Calculated properties

crystal & symmetry & case & theory & result \\
\hline
HfIr$_{7}$ & Fm$\bar{3}$m & Ir-193 Moessbauer spectrometry & r²SCAN & average Mössbauer isomer shift (IS) referenced to iridium metal 0.18 mm/s \\
C14H28CoNa2O20 & P-1 & - & r²SCAN+U+rVV10 & ΔE$_{f}$ -0.93 eV per atom \\
Ag$_{2}$InSe$_{2}$S & Cc & - & r²SCAN+rVV10 & B$_{0}$ 58 GPa \\
Pd$_{2}$PtCu$_{5}$ & I4/mmm & - & r²SCAN & calculated band gap with SOC 0.00 eV \\
Bi(SO$_{3}$)F & P2$_{1}$/m & - & r²SCAN & electron effective mass perpendicular to the bc plane 0.37 m_0; electron effective mass along b 2.0 m_0; electron effective mass along the c axis 13 m_0 \\
LaYAu2Bi4 & P4mm & - & r²SCAN+rVV10 & reflectance at a wavelength of 450 nm 61 %; reflectance at a wavelength of 550 nm 63 %; reflectance at a wavelength of 633 nm 63 %; reflectance at a wavelength of 650 nm 63 % \\
Rb$_{3}$TaPo$_{3}$Se & R3m & - & r²SCAN+rVV10 & d$_{NN}$(Ta–Se) 2.36 Å; d$_{NN}$(Ta–Po) 2.73 Å; d$_{NN}$(Rb–Se) 3.33 Å \\
Fr$_{2}$SbI$_{5}$ & I4mm & - & r²SCAN+rVV10 & mean Bader atomic volume of francium 45.6 Å^3; mean Bader atomic volume of antimony 26.9 Å^3; mean Bader atomic volume of iodine 51.6 Å^3 \\